Computed values

formula; space group; case; functional; frequency below which heat is carried (50%) [cm-1]; frequency below which heat is carried (90%) [cm-1]
BiSbTe; Pnma; at 300 K; r²SCAN+rVV10; 32; 111
FeSrNaF₆; P2₁2₁2₁, #19; at 300 K; r²SCAN+U; 39; 201
GaTaO4; Pna21; at 300 K; DFT (r2SCAN); 60; 259
Zn₅Te₄S; Imm2, #44; at 300 K; r²SCAN+rVV10; 33; 66
CuNa₂F₄; P2₁/c, #14; at 300 K; DFT (r2SCAN); 66; 214
HoLiO₂; P2₁/c, #14; at 300 K; DFT (r2SCAN); 56; 166
ZrTe₅ (zirconium pentatelluride); Cmcm, #63; at 600 K; r²SCAN+rVV10; 35; 96
spinel Y₂CaS₄; -; at 300 K; r²SCAN+rVV10; 42; 122
SrMnPF; P4/nmm; at 300 K; DFT (r2SCAN); 67; 153
BeLiN; P2₁/c, #14; at 300 K; DFT (r2SCAN); 150; 405
MoGdO₄F; P2₁/c, #14; at 300 K; DFT (r2SCAN); 43; 288
K₂Mo₂O₇ (dipotassium dimolybdate); P-1, #2; at 300 K; DFT (r2SCAN); 42; 362
AgTaTeO6; P-31c; at 300 K; DFT (r2SCAN); 59; 247
NiIn₂S₄ (nickel thioindate); Imma, #74; at 300 K; DFT (r2SCAN); 38; 98
Y₃BO₃S₃; P-1, #2; at 600 K; DFT (r2SCAN); 58; 159
ZnSr₂SbN; P2₁/m, #11; at 300 K; r²SCAN+rVV10; 50; 103